First-principles data

When USi$_2$ (I4$_1$/amd) is calculated with r2SCAN, the near-Fermi-level density of states (DOS, window half-width ≈ 0.4 eV) is 1.866 states/eV per atom, the polycrystalline shear modulus in the Voigt-Reuss-Hill approximation is 76.67 GPa, the VRH Young's modulus is 195.8 GPa, the stiffness matrix element C11 is 216.4 GPa, the stiffness matrix element C12 is 130.0 GPa and the stiffness matrix element C13 is 96.22 GPa.
When SrNi2Ge (R-3m) is calculated with r2SCAN, the near-Fermi-level density of states (DOS, window half-width ≈ 0.4 eV) is 0.584 states/eV per atom.
When YOs$_2$ (Fd$\bar{3}$m) is calculated with r2SCAN, the near-Fermi-level density of states (DOS, window half-width ≈ 0.4 eV) is 0.935 states/eV per atom.
When Ta$_6$FeRu (Amm2) (1 + 1 superlattice) is calculated with PBEsol, the near-Fermi-level density of states (DOS, window half-width ≈ 0.4 eV) is 0.697 states/eV per atom, the polycrystalline shear modulus in the Voigt-Reuss-Hill approximation is 88.07 GPa, the VRH Young's modulus is 234.7 GPa, the maximum zone-centre vibrational frequency of the computational cell is 207.9 cm-1, the VRH Poisson's ratio is 0.333 and the polycrystalline P-wave velocity is 4.676 km s⁻¹.
When LaAg$_2$AlIn (I4mm) (3 + 3 superlattice) is calculated with LAK, the near-Fermi-level density of states (DOS, window half-width ≈ 0.4 eV) is 0.569 states/eV per atom.
When La$_2$CuAuIn$_2$Ga$_4$ (Pmm2) (1 + 1 superlattice) is calculated with PBEsol, the near-Fermi-level density of states (DOS, window half-width ≈ 0.4 eV) is 0.313 states/eV per atom.
We ran PBEsol on TaNbCo6 (P4/mmm) (2 + 2 superlattice) and found that its near-Fermi-level density of states (DOS, window half-width ≈ 0.4 eV) is 1.099 states/eV per atom.
We ran r2SCAN on TiNb (Pmmn) and found that its near-Fermi-level density of states (DOS, window half-width ≈ 0.4 eV) is 1.579 states/eV per atom.
When VPdAu (Pmmm) (1 + 1 superlattice) is calculated with r2SCAN, the near-Fermi-level density of states (DOS, window half-width ≈ 0.4 eV) is 0.790 states/eV per atom.
We ran MS-B86bl on HfVFeNi (P4mm) and found that its near-Fermi-level density of states (DOS, window half-width ≈ 0.4 eV) is 0.904 states/eV per atom.
We ran r2SCAN+SOC on V$_2$IrRh (Cmmm) (2 + 2 superlattice) and found that its near-Fermi-level density of states (DOS, window half-width ≈ 0.4 eV) is 0.690 states/eV per atom.
When Ti4Ga2GeC (P-6m2) (2 + 2 superlattice) is calculated with PBEsol, the near-Fermi-level density of states (DOS, window half-width ≈ 0.4 eV) is 0.660 states/eV per atom.
When CrRuFeGa (F$\bar{4}$3m) is calculated with PBEsol, the near-Fermi-level density of states (DOS, window half-width ≈ 0.4 eV) is 0.870 states/eV per atom, the spin polarization near the Fermi level is 71.68 % and the maximum local spin moment is 1.241 Bohr magnetons.
We ran HSE06 on Ta2Cr3Co (R-3m) and found that its near-Fermi-level density of states (DOS, window half-width ≈ 0.4 eV) is 0.462 states/eV per atom, its spin polarization near the Fermi level is 25.66 % and its maximum local spin moment is 1.914 Bohr magnetons.
We ran mBEEF on La$_4$Au$_3$Ga (Pmm2) and found that its near-Fermi-level density of states (DOS, window half-width ≈ 0.4 eV) is 0.861 states/eV per atom.
We ran WC on ScNi$_4$Zn (F$\bar{4}$3m) and found that its near-Fermi-level density of states (DOS, window half-width ≈ 0.4 eV) is 0.779 states/eV per atom.
When CoAlGe (P4/nmm) is calculated with PBEsol+SOC, the near-Fermi-level density of states (DOS, window half-width ≈ 0.4 eV) is 0.482 states/eV per atom, the maximum local spin moment is 0.392 Bohr magnetons and the largest magnitude of the atomic orbital moment μ$_L$ is 0.019 Bohr magnetons.
When Ca$_2$Cu$_2$BiSb (P$\bar{4}$m2) (2 + 2 superlattice) is calculated with PBEsol, the near-Fermi-level density of states (DOS, window half-width ≈ 0.4 eV) is 0.076 states/eV per atom.
We ran r2SCAN+SOC on Pd$_3$S (Cmcm) and found that its near-Fermi-level density of states (DOS, window half-width ≈ 0.4 eV) is 0.504 states/eV per atom.
We ran MS1 on Ir$_4$SiGe (Pmc2$_1$) (1 + 1 superlattice) and found that its near-Fermi-level density of states (DOS, window half-width ≈ 0.4 eV) is 0.502 states/eV per atom.
When Cr$_3$Ge (P6$_3$/mmc) is calculated with AM05, the near-Fermi-level density of states (DOS, window half-width ≈ 0.4 eV) is 1.060 states/eV per atom.
Experiment gives MnO (Fm-3m) an ordered moment of 4.58 μB (for Mn). We ran PBEsol on rocksalt MnO (remark: not the ground state) and found that its near-Fermi-level density of states (DOS, window half-width ≈ 0.4 eV) is 0.507 states/eV per atom, its spin polarization near the Fermi level is 23.98 % and its maximum local spin moment is 4.119 Bohr magnetons.
When LuSe$_2$ (P4/nmm) is calculated with LDA, the near-Fermi-level density of states (DOS, window half-width ≈ 0.4 eV) is 0.152 states/eV per atom.
When Mn$_4$Al$_2$InGa (P4/mmm) (1 + 1 superlattice) is calculated with LDA, the near-Fermi-level density of states (DOS, window half-width ≈ 0.4 eV) is 0.567 states/eV per atom, the spin polarization near the Fermi level is -36.41 % and the maximum local spin moment is 2.655 Bohr magnetons.
When Ta$_3$Au (P4/mmm) is calculated with BEEF-vdW, the near-Fermi-level density of states (DOS, window half-width ≈ 0.4 eV) is 0.908 states/eV per atom.
When Pd2AlCu (Pmmm) (3 + 3 superlattice) is calculated with SG4, the near-Fermi-level density of states (DOS, window half-width ≈ 0.4 eV) is 0.286 states/eV per atom.
When UPS (P4/nmm) is measured, the ordered moment is 1.6 μB (ZrSiS type, for U). We ran LDA on UPS (P4/nmm) and found that its near-Fermi-level density of states (DOS, window half-width ≈ 0.4 eV) is 1.684 states/eV per atom, its spin polarization near the Fermi level is 53.90 % and its maximum local spin moment is 1.592 Bohr magnetons.
We ran PBEsol on NiPtGe4 (P2/m) (1 + 1 superlattice) and found that its near-Fermi-level density of states (DOS, window half-width ≈ 0.4 eV) is 0.381 states/eV per atom, its polycrystalline shear modulus in the Voigt-Reuss-Hill approximation is 57.42 GPa, its VRH Young's modulus is 149.9 GPa, its maximum zone-centre vibrational frequency of the computational cell is 267.0 cm-1, its VRH Poisson's ratio is 0.305 and its polycrystalline P-wave velocity is 4.701 km s⁻¹.
When Ru$_2$BC (P$\bar{6}$m2) (1 + 1 superlattice) is calculated with r2SCAN, the near-Fermi-level density of states (DOS, window half-width ≈ 0.4 eV) is 0.332 states/eV per atom.
When Sc$_4$Mn$_2$Fe$_2$Si$_3$Ge (Pm) (2 + 2 superlattice) is calculated with r2SCAN+rVV10, the near-Fermi-level density of states (DOS, window half-width ≈ 0.4 eV) is 0.644 states/eV per atom, the spin polarization near the Fermi level is -16.86 % and the maximum local spin moment is 3.522 Bohr magnetons.
We ran OFR2 on TiNbW2C3 (Cm) (1 + 1 superlattice) and found that its near-Fermi-level density of states (DOS, window half-width ≈ 0.4 eV) is 0.332 states/eV per atom.
When Co$_2$InS$_2$ (I4/mmm) is calculated with PBEsol, the near-Fermi-level density of states (DOS, window half-width ≈ 0.4 eV) is 0.753 states/eV per atom, the spin polarization near the Fermi level is 16.89 % and the maximum local spin moment is 0.723 Bohr magnetons.